Simulation summary

1. orthorhombic yttrium molybdate (Y2Mo3O12) (Pba2): r2SCAN with the gap of HSE06, with independent particles extinction coefficient κ of the film at a wavelength of 193 nm 1.24, film n at 193 nm 2.49
2. orthorhombic In9Cd2Na3 (Immm): r2SCAN+rVV10, with independent particles extinction coefficient κ of the film at a wavelength of 193 nm 1.65, film n at 193 nm 0.30, thickness for OD 3 at 193 nm 73 nm
3. rhombohedral BiSc2Se (R-3m): r2SCAN+rVV10, with independent particles extinction coefficient κ of the film at a wavelength of 193 nm 1.73, film n at 193 nm 1.61
4. orthorhombic Pb3Ca7N2 (Cmmm): r2SCAN, with independent particles extinction coefficient κ of the film at a wavelength of 193 nm 1.48, film n at 193 nm 0.89, thickness for OD 3 at 193 nm 77 nm